First-principles data

| crystal | symmetry | experimental value | method | remark | result |
|---|---|---|---|---|---|
| trigonal Ge2 O6 Sn1 | P321 | - | r2SCAN | - | κ_L along a at 300 K (BTE, r2SCAN) 18.00 W/m·K; lattice thermal conductivity along the b axis at 300 K (BTE, r2SCAN) 18.00 W/m·K; lattice thermal conductivity κ_L in the c direction at 300 K from the phonon BTE with the r2SCAN functional 19.25 W/m·K; phonon mean free path at which the normalized cumulative κ_L reaches 0.5 (BTE with r2SCAN, T = 300 K) 137.5 nm; lattice contribution to the thermal conductivity at 300 K (directional average, single isotope per element, r2SCAN + BTE) 18.90 W/m·K; 4-phonon to total scattering rate ratio for heat-carrying modes (phonon BTE, r2SCAN, 300 K) 1.7 % |
| orthorhombic Ir1 P1 Te1 | Pbca | - | r2SCAN | - | κ_L along a at 300 K (BTE, r2SCAN) 27.49 W/m·K; lattice thermal conductivity along the b axis at 300 K (BTE, r2SCAN) 29.72 W/m·K; lattice thermal conductivity κ_L in the c direction at 300 K from the phonon BTE with the r2SCAN functional 17.05 W/m·K; phonon mean free path at which the normalized cumulative κ_L reaches 0.5 (BTE with r2SCAN, T = 300 K) 119.5 nm; lattice contribution to the thermal conductivity at 300 K (directional average, single isotope per element, r2SCAN + BTE) 26.63 W/m·K; 4-phonon to total scattering rate ratio for heat-carrying modes (phonon BTE, r2SCAN, 300 K) 4.7 % |
| layered hexagonal MgMoN2 | - | - | r2SCAN | - | κ_L along a at 300 K (BTE, r2SCAN) 67.24 W/m·K; lattice thermal conductivity along the b axis at 300 K (BTE, r2SCAN) 67.24 W/m·K; lattice thermal conductivity κ_L in the c direction at 300 K from the phonon BTE with the r2SCAN functional 30.48 W/m·K; phonon mean free path at which the normalized cumulative κ_L reaches 0.5 (BTE with r2SCAN, T = 300 K) 84.3 nm; lattice contribution to the thermal conductivity at 300 K (directional average, single isotope per element, r2SCAN + BTE) 67.13 W/m·K; 4-phonon to total scattering rate ratio for heat-carrying modes (phonon BTE, r2SCAN, 300 K) 1.7 % |
| monoclinic Ba8 In8 O19 | Cm | - | r2SCAN | - | κ_L along a at 300 K (BTE, r2SCAN) 1.96 W/m·K; lattice thermal conductivity along the b axis at 300 K (BTE, r2SCAN) 1.69 W/m·K; lattice thermal conductivity κ_L in the c direction at 300 K from the phonon BTE with the r2SCAN functional 2.05 W/m·K; phonon mean free path at which the normalized cumulative κ_L reaches 0.5 (BTE with r2SCAN, T = 300 K) 37.5 nm; lattice contribution to the thermal conductivity at 300 K (directional average, single isotope per element, r2SCAN + BTE) 1.90 W/m·K; 4-phonon to total scattering rate ratio for heat-carrying modes (phonon BTE, r2SCAN, 300 K) 9.2 % |
| hexagonal Ba1 Cs1 Sb1 | P-62m | - | r2SCAN | - | κ_L along a at 300 K (BTE, r2SCAN) 0.67 W/m·K; lattice thermal conductivity along the b axis at 300 K (BTE, r2SCAN) 0.67 W/m·K; lattice thermal conductivity κ_L in the c direction at 300 K from the phonon BTE with the r2SCAN functional 0.61 W/m·K; phonon mean free path at which the normalized cumulative κ_L reaches 0.5 (BTE with r2SCAN, T = 300 K) 12.8 nm; lattice contribution to the thermal conductivity at 300 K (directional average, single isotope per element, r2SCAN + BTE) 0.65 W/m·K; 4-phonon to total scattering rate ratio for heat-carrying modes (phonon BTE, r2SCAN, 300 K) 9.0 % |
| monoclinic Bi1 La1 O4 | C2/c | - | r2SCAN | - | κ_L along a at 300 K (BTE, r2SCAN) 5.39 W/m·K; lattice thermal conductivity along the b axis at 300 K (BTE, r2SCAN) 3.71 W/m·K; lattice thermal conductivity κ_L in the c direction at 300 K from the phonon BTE with the r2SCAN functional 4.76 W/m·K; phonon mean free path at which the normalized cumulative κ_L reaches 0.5 (BTE with r2SCAN, T = 300 K) 28.5 nm; lattice contribution to the thermal conductivity at 300 K (directional average, single isotope per element, r2SCAN + BTE) 4.36 W/m·K; 4-phonon to total scattering rate ratio for heat-carrying modes (phonon BTE, r2SCAN, 300 K) 5.0 % |
| MgCo2O4 | Pnma | - | r2SCAN | - | κ_L along a at 300 K (BTE, r2SCAN) 6.50 W/m·K; lattice thermal conductivity along the b axis at 300 K (BTE, r2SCAN) 25.90 W/m·K; lattice thermal conductivity κ_L in the c direction at 300 K from the phonon BTE with the r2SCAN functional 9.61 W/m·K; phonon mean free path at which the normalized cumulative κ_L reaches 0.5 (BTE with r2SCAN, T = 300 K) 22.5 nm; lattice contribution to the thermal conductivity at 300 K (directional average, single isotope per element, r2SCAN + BTE) 14.22 W/m·K; 4-phonon to total scattering rate ratio for heat-carrying modes (phonon BTE, r2SCAN, 300 K) 9.7 % |
| trigonal Ga1 Ge2 Sb1 Te6 | P-31c | - | r2SCAN+rVV10 | - | κ_L along a at 300 K (BTE, r2SCAN) 1.70 W/m·K; lattice thermal conductivity along the b axis at 300 K (BTE, r2SCAN) 1.70 W/m·K; lattice thermal conductivity κ_L in the c direction at 300 K from the phonon BTE with the r2SCAN functional 0.73 W/m·K; phonon mean free path at which the normalized cumulative κ_L reaches 0.5 (BTE with r2SCAN, T = 300 K) 37.1 nm; lattice contribution to the thermal conductivity at 300 K (directional average, single isotope per element, r2SCAN + BTE) 1.38 W/m·K; 4-phonon to total scattering rate ratio for heat-carrying modes (phonon BTE, r2SCAN, 300 K) 5.0 % |
| In2GaAlSiTe4 | P-3m1 | - | r2SCAN+rVV10 | - | κ_L along a at 300 K (BTE, r2SCAN) 10.02 W/m·K; lattice thermal conductivity along the b axis at 300 K (BTE, r2SCAN) 10.02 W/m·K; lattice thermal conductivity κ_L in the c direction at 300 K from the phonon BTE with the r2SCAN functional 0.39 W/m·K; phonon mean free path at which the normalized cumulative κ_L reaches 0.5 (BTE with r2SCAN, T = 300 K) 53.8 nm; lattice contribution to the thermal conductivity at 300 K (directional average, single isotope per element, r2SCAN + BTE) 7.22 W/m·K; 4-phonon to total scattering rate ratio for heat-carrying modes (phonon BTE, r2SCAN, 300 K) 12.0 % |
| hexagonal Be1 O1 | P63mc | Be1 O1 (bromellite, P63mc): thermal conductivity 370 W/(m K) (in the basal plane); Be1 O1 (wurtzite, P63mc): thermal conductivity 250 W/(m K) (ceramic) | r2SCAN | - | κ_L along a at 300 K (BTE, r2SCAN) 339.75 W/m·K; lattice thermal conductivity along the b axis at 300 K (BTE, r2SCAN) 339.75 W/m·K; lattice thermal conductivity κ_L in the c direction at 300 K from the phonon BTE with the r2SCAN functional 257.29 W/m·K; phonon mean free path at which the normalized cumulative κ_L reaches 0.5 (BTE with r2SCAN, T = 300 K) 95.3 nm; lattice contribution to the thermal conductivity at 300 K (directional average, single isotope per element, r2SCAN + BTE) 318.42 W/m·K; 4-phonon to total scattering rate ratio for heat-carrying modes (phonon BTE, r2SCAN, 300 K) 4.6 % |
| NaAgZn4Sc2O8 | P-3m1 | - | r2SCAN | - | κ_L along a at 300 K (BTE, r2SCAN) 16.20 W/m·K; lattice thermal conductivity along the b axis at 300 K (BTE, r2SCAN) 16.20 W/m·K; lattice thermal conductivity κ_L in the c direction at 300 K from the phonon BTE with the r2SCAN functional 5.00 W/m·K; phonon mean free path at which the normalized cumulative κ_L reaches 0.5 (BTE with r2SCAN, T = 300 K) 31.2 nm; lattice contribution to the thermal conductivity at 300 K (directional average, single isotope per element, r2SCAN + BTE) 13.15 W/m·K; 4-phonon to total scattering rate ratio for heat-carrying modes (phonon BTE, r2SCAN, 300 K) 9.1 % |
| orthorhombic Be1 Ge1 Li2 S4 | C2221 | - | r2SCAN | - | κ_L along a at 300 K (BTE, r2SCAN) 5.03 W/m·K; lattice thermal conductivity along the b axis at 300 K (BTE, r2SCAN) 4.19 W/m·K; lattice thermal conductivity κ_L in the c direction at 300 K from the phonon BTE with the r2SCAN functional 5.85 W/m·K; phonon mean free path at which the normalized cumulative κ_L reaches 0.5 (BTE with r2SCAN, T = 300 K) 67.3 nm; lattice contribution to the thermal conductivity at 300 K (directional average, single isotope per element, r2SCAN + BTE) 5.08 W/m·K; 4-phonon to total scattering rate ratio for heat-carrying modes (phonon BTE, r2SCAN, 300 K) 10.5 % |
| ilmenite-type LiNbO3 | R-3 | LiNbO3 (R3c): thermal conductivity 4.5 W/(m K) (single crystal, in the basal plane, 300 K), thermal conductivity 4.4 W/(m K) (single crystal, along c, 300 K) | r2SCAN | - | κ_L along a at 300 K (BTE, r2SCAN) 3.21 W/m·K; lattice thermal conductivity along the b axis at 300 K (BTE, r2SCAN) 3.21 W/m·K; lattice thermal conductivity κ_L in the c direction at 300 K from the phonon BTE with the r2SCAN functional 2.36 W/m·K; phonon mean free path at which the normalized cumulative κ_L reaches 0.5 (BTE with r2SCAN, T = 300 K) 8.9 nm; lattice contribution to the thermal conductivity at 300 K (directional average, single isotope per element, r2SCAN + BTE) 2.93 W/m·K; 4-phonon to total scattering rate ratio for heat-carrying modes (phonon BTE, r2SCAN, 300 K) 16.1 % |
| orthorhombic Al1 As1 Se1 Zn1 | Pmn21 | - | r2SCAN+rVV10 | - | κ_L along a at 300 K (BTE, r2SCAN) 16.84 W/m·K; lattice thermal conductivity along the b axis at 300 K (BTE, r2SCAN) 15.18 W/m·K; lattice thermal conductivity κ_L in the c direction at 300 K from the phonon BTE with the r2SCAN functional 15.34 W/m·K; phonon mean free path at which the normalized cumulative κ_L reaches 0.5 (BTE with r2SCAN, T = 300 K) 159.6 nm; lattice contribution to the thermal conductivity at 300 K (directional average, single isotope per element, r2SCAN + BTE) 16.39 W/m·K; 4-phonon to total scattering rate ratio for heat-carrying modes (phonon BTE, r2SCAN, 300 K) 11.5 % |
| orthorhombic Mo1 Si2 | Pnma | Mo1 Si2 (I4/mmm): thermal conductivity 55.4 W/(m K) (ceramic, 298 K, typical value); Mo1 Si2 (tetragonal, I4/mmm): thermal conductivity 0.485 W/(cm K) (300 K) | r2SCAN | without scattering by electrons; metallic, and in good metals electrons carry most of the heat; the lattice part leaves out scattering by electrons, so may be too high | κ_L along a at 300 K (BTE, r2SCAN) 27.61 W/m·K; lattice thermal conductivity along the b axis at 300 K (BTE, r2SCAN) 35.59 W/m·K; lattice thermal conductivity κ_L in the c direction at 300 K from the phonon BTE with the r2SCAN functional 34.37 W/m·K; lattice contribution to the thermal conductivity at 300 K (directional average, single isotope per element, r2SCAN + BTE) 38.83 W/m·K; max. principal κ_L (300 K, BTE, r2SCAN) 35.59 W/m·K |
| rhombohedral Cr1 O24 P6 Ti3 | R3 | - | r2SCAN | - | κ_L along a at 300 K (BTE, r2SCAN) 1.39 W/m·K; lattice thermal conductivity along the b axis at 300 K (BTE, r2SCAN) 1.39 W/m·K; lattice thermal conductivity κ_L in the c direction at 300 K from the phonon BTE with the r2SCAN functional 1.32 W/m·K; phonon mean free path at which the normalized cumulative κ_L reaches 0.5 (BTE with r2SCAN, T = 300 K) 1.1 nm; lattice contribution to the thermal conductivity at 300 K (directional average, single isotope per element, r2SCAN + BTE) 1.37 W/m·K; 4-phonon to total scattering rate ratio for heat-carrying modes (phonon BTE, r2SCAN, 300 K) 27.4 % |
| monoclinic Hf2 S3 Se3 | Pm | - | r2SCAN+rVV10 | - | κ_L along a at 300 K (BTE, r2SCAN) 7.06 W/m·K; lattice thermal conductivity along the b axis at 300 K (BTE, r2SCAN) 16.47 W/m·K; lattice thermal conductivity κ_L in the c direction at 300 K from the phonon BTE with the r2SCAN functional 1.23 W/m·K; phonon mean free path at which the normalized cumulative κ_L reaches 0.5 (BTE with r2SCAN, T = 300 K) 72.0 nm; lattice contribution to the thermal conductivity at 300 K (directional average, single isotope per element, r2SCAN + BTE) 8.35 W/m·K; 4-phonon to total scattering rate ratio for heat-carrying modes (phonon BTE, r2SCAN, 300 K) 6.0 % |
| KTlGa2Te3 | C2/m | - | r2SCAN+rVV10 | - | κ_L along a at 300 K (BTE, r2SCAN) 0.69 W/m·K; lattice thermal conductivity along the b axis at 300 K (BTE, r2SCAN) 0.50 W/m·K; lattice thermal conductivity κ_L in the c direction at 300 K from the phonon BTE with the r2SCAN functional 0.45 W/m·K; phonon mean free path at which the normalized cumulative κ_L reaches 0.5 (BTE with r2SCAN, T = 300 K) 8.5 nm; lattice contribution to the thermal conductivity at 300 K (directional average, single isotope per element, r2SCAN + BTE) 0.53 W/m·K; 4-phonon to total scattering rate ratio for heat-carrying modes (phonon BTE, r2SCAN, 300 K) 21.8 % |
| trigonal As2 Li3 Na3 | P-3m1 | - | r2SCAN | - | κ_L along a at 300 K (BTE, r2SCAN) 1.99 W/m·K; lattice thermal conductivity along the b axis at 300 K (BTE, r2SCAN) 1.99 W/m·K; lattice thermal conductivity κ_L in the c direction at 300 K from the phonon BTE with the r2SCAN functional 1.37 W/m·K; phonon mean free path at which the normalized cumulative κ_L reaches 0.5 (BTE with r2SCAN, T = 300 K) 10.6 nm; lattice contribution to the thermal conductivity at 300 K (directional average, single isotope per element, r2SCAN + BTE) 1.80 W/m·K; 4-phonon to total scattering rate ratio for heat-carrying modes (phonon BTE, r2SCAN, 300 K) 12.0 % |
| Mg3TeSe2 | Cc | - | r2SCAN+rVV10 | - | κ_L along a at 300 K (BTE, r2SCAN) 10.03 W/m·K; lattice thermal conductivity along the b axis at 300 K (BTE, r2SCAN) 8.70 W/m·K; lattice thermal conductivity κ_L in the c direction at 300 K from the phonon BTE with the r2SCAN functional 10.27 W/m·K; phonon mean free path at which the normalized cumulative κ_L reaches 0.5 (BTE with r2SCAN, T = 300 K) 112.9 nm; lattice contribution to the thermal conductivity at 300 K (directional average, single isotope per element, r2SCAN + BTE) 10.11 W/m·K; 4-phonon to total scattering rate ratio for heat-carrying modes (phonon BTE, r2SCAN, 300 K) 14.0 % |
| tetragonal Al2 Se1 Si1 | I-42d | - | r2SCAN | - | κ_L along a at 300 K (BTE, r2SCAN) 18.49 W/m·K; lattice thermal conductivity along the b axis at 300 K (BTE, r2SCAN) 18.49 W/m·K; lattice thermal conductivity κ_L in the c direction at 300 K from the phonon BTE with the r2SCAN functional 17.46 W/m·K; phonon mean free path at which the normalized cumulative κ_L reaches 0.5 (BTE with r2SCAN, T = 300 K) 118.7 nm; lattice contribution to the thermal conductivity at 300 K (directional average, single isotope per element, r2SCAN + BTE) 19.00 W/m·K; 4-phonon to total scattering rate ratio for heat-carrying modes (phonon BTE, r2SCAN, 300 K) 7.5 % |
| monoclinic Be2 Ge1 N4 Si1 | Pc | - | r2SCAN | - | κ_L along a at 300 K (BTE, r2SCAN) 76.85 W/m·K; lattice thermal conductivity along the b axis at 300 K (BTE, r2SCAN) 74.15 W/m·K; lattice thermal conductivity κ_L in the c direction at 300 K from the phonon BTE with the r2SCAN functional 74.71 W/m·K; phonon mean free path at which the normalized cumulative κ_L reaches 0.5 (BTE with r2SCAN, T = 300 K) 290.2 nm; lattice contribution to the thermal conductivity at 300 K (directional average, single isotope per element, r2SCAN + BTE) 84.73 W/m·K; 4-phonon to total scattering rate ratio for heat-carrying modes (phonon BTE, r2SCAN, 300 K) 1.0 % |
| trigonal Au1 Ga2 Ge7 Ir8 Ta9 | P3m1 | - | r2SCAN | - | κ_L along a at 300 K (BTE, r2SCAN) 23.69 W/m·K; lattice thermal conductivity along the b axis at 300 K (BTE, r2SCAN) 23.69 W/m·K; lattice thermal conductivity κ_L in the c direction at 300 K from the phonon BTE with the r2SCAN functional 16.62 W/m·K; phonon mean free path at which the normalized cumulative κ_L reaches 0.5 (BTE with r2SCAN, T = 300 K) 88.7 nm; lattice contribution to the thermal conductivity at 300 K (directional average, single isotope per element, r2SCAN + BTE) 21.67 W/m·K; 4-phonon to total scattering rate ratio for heat-carrying modes (phonon BTE, r2SCAN, 300 K) 3.0 % |
| Cu2B2Se3S | C2 | - | r2SCAN | - | κ_L along a at 300 K (BTE, r2SCAN) 7.53 W/m·K; lattice thermal conductivity along the b axis at 300 K (BTE, r2SCAN) 6.82 W/m·K; lattice thermal conductivity κ_L in the c direction at 300 K from the phonon BTE with the r2SCAN functional 6.85 W/m·K; phonon mean free path at which the normalized cumulative κ_L reaches 0.5 (BTE with r2SCAN, T = 300 K) 126.6 nm; lattice contribution to the thermal conductivity at 300 K (directional average, single isotope per element, r2SCAN + BTE) 7.20 W/m·K; 4-phonon to total scattering rate ratio for heat-carrying modes (phonon BTE, r2SCAN, 300 K) 6.0 % |
| orthorhombic Be1 N2 Si1 | Pmc21 | - | r2SCAN | - | κ_L along a at 300 K (BTE, r2SCAN) 274.28 W/m·K; lattice thermal conductivity along the b axis at 300 K (BTE, r2SCAN) 142.18 W/m·K; lattice thermal conductivity κ_L in the c direction at 300 K from the phonon BTE with the r2SCAN functional 170.25 W/m·K; phonon mean free path at which the normalized cumulative κ_L reaches 0.5 (BTE with r2SCAN, T = 300 K) 171.7 nm; lattice contribution to the thermal conductivity at 300 K (directional average, single isotope per element, r2SCAN + BTE) 206.78 W/m·K; 4-phonon to total scattering rate ratio for heat-carrying modes (phonon BTE, r2SCAN, 300 K) 2.2 % |
| monoclinic Al1 As4 Ga1 Hg1 Si1 | Pc | - | r2SCAN+rVV10 | - | κ_L along a at 300 K (BTE, r2SCAN) 6.39 W/m·K; lattice thermal conductivity along the b axis at 300 K (BTE, r2SCAN) 5.07 W/m·K; lattice thermal conductivity κ_L in the c direction at 300 K from the phonon BTE with the r2SCAN functional 4.58 W/m·K; phonon mean free path at which the normalized cumulative κ_L reaches 0.5 (BTE with r2SCAN, T = 300 K) 332.2 nm; lattice contribution to the thermal conductivity at 300 K (directional average, single isotope per element, r2SCAN + BTE) 5.38 W/m·K; 4-phonon to total scattering rate ratio for heat-carrying modes (phonon BTE, r2SCAN, 300 K) 16.5 % |
| tetragonal Be1 Cl2 | I-42d | - | r2SCAN+rVV10 | - | κ_L along a at 300 K (BTE, r2SCAN) 4.53 W/m·K; lattice thermal conductivity along the b axis at 300 K (BTE, r2SCAN) 4.53 W/m·K; lattice thermal conductivity κ_L in the c direction at 300 K from the phonon BTE with the r2SCAN functional 6.10 W/m·K; phonon mean free path at which the normalized cumulative κ_L reaches 0.5 (BTE with r2SCAN, T = 300 K) 14.7 nm; lattice contribution to the thermal conductivity at 300 K (directional average, single isotope per element, r2SCAN + BTE) 5.19 W/m·K; 4-phonon to total scattering rate ratio for heat-carrying modes (phonon BTE, r2SCAN, 300 K) 10.0 % |
| trigonal Cu1 Sb1 Te2 | P3m1 | Cu1 Sb1 Te2 (phase not stated): thermal conductivity 1.34 W/(m K) | r2SCAN+rVV10 | - | κ_L along a at 300 K (BTE, r2SCAN) 1.54 W/m·K; lattice thermal conductivity along the b axis at 300 K (BTE, r2SCAN) 1.54 W/m·K; lattice thermal conductivity κ_L in the c direction at 300 K from the phonon BTE with the r2SCAN functional 1.03 W/m·K; phonon mean free path at which the normalized cumulative κ_L reaches 0.5 (BTE with r2SCAN, T = 300 K) 17.8 nm; lattice contribution to the thermal conductivity at 300 K (directional average, single isotope per element, r2SCAN + BTE) 1.37 W/m·K; 4-phonon to total scattering rate ratio for heat-carrying modes (phonon BTE, r2SCAN, 300 K) 11.6 % |
| tetragonal Ag2 Al1 In1 Te4 | I-4 | - | r2SCAN+rVV10 | - | κ_L along a at 300 K (BTE, r2SCAN) 1.48 W/m·K; lattice thermal conductivity along the b axis at 300 K (BTE, r2SCAN) 1.48 W/m·K; lattice thermal conductivity κ_L in the c direction at 300 K from the phonon BTE with the r2SCAN functional 1.38 W/m·K; phonon mean free path at which the normalized cumulative κ_L reaches 0.5 (BTE with r2SCAN, T = 300 K) 79.9 nm; lattice contribution to the thermal conductivity at 300 K (directional average, single isotope per element, r2SCAN + BTE) 1.45 W/m·K; 4-phonon to total scattering rate ratio for heat-carrying modes (phonon BTE, r2SCAN, 300 K) 29.0 % |
| tetragonal As4 Cd1 Ge2 Zn1 | I-4 | - | r2SCAN | - | κ_L along a at 300 K (BTE, r2SCAN) 10.10 W/m·K; lattice thermal conductivity along the b axis at 300 K (BTE, r2SCAN) 10.10 W/m·K; lattice thermal conductivity κ_L in the c direction at 300 K from the phonon BTE with the r2SCAN functional 10.34 W/m·K; phonon mean free path at which the normalized cumulative κ_L reaches 0.5 (BTE with r2SCAN, T = 300 K) 229.7 nm; lattice contribution to the thermal conductivity at 300 K (directional average, single isotope per element, r2SCAN + BTE) 10.36 W/m·K; 4-phonon to total scattering rate ratio for heat-carrying modes (phonon BTE, r2SCAN, 300 K) 9.7 % |
| monoclinic Mg6 S1 Se5 | C2/m | - | r2SCAN | - | κ_L along a at 300 K (BTE, r2SCAN) 5.43 W/m·K; lattice thermal conductivity along the b axis at 300 K (BTE, r2SCAN) 4.98 W/m·K; lattice thermal conductivity κ_L in the c direction at 300 K from the phonon BTE with the r2SCAN functional 5.31 W/m·K; phonon mean free path at which the normalized cumulative κ_L reaches 0.5 (BTE with r2SCAN, T = 300 K) 48.1 nm; lattice contribution to the thermal conductivity at 300 K (directional average, single isotope per element, r2SCAN + BTE) 5.20 W/m·K; 4-phonon to total scattering rate ratio for heat-carrying modes (phonon BTE, r2SCAN, 300 K) 10.0 % |
| CaSn4Te5 | P4/nmm | - | r2SCAN+rVV10 | - | κ_L along a at 300 K (BTE, r2SCAN) 2.07 W/m·K; lattice thermal conductivity along the b axis at 300 K (BTE, r2SCAN) 2.07 W/m·K; lattice thermal conductivity κ_L in the c direction at 300 K from the phonon BTE with the r2SCAN functional 0.91 W/m·K; phonon mean free path at which the normalized cumulative κ_L reaches 0.5 (BTE with r2SCAN, T = 300 K) 3.9 nm; lattice contribution to the thermal conductivity at 300 K (directional average, single isotope per element, r2SCAN + BTE) 1.70 W/m·K; 4-phonon to total scattering rate ratio for heat-carrying modes (phonon BTE, r2SCAN, 300 K) 26.2 % |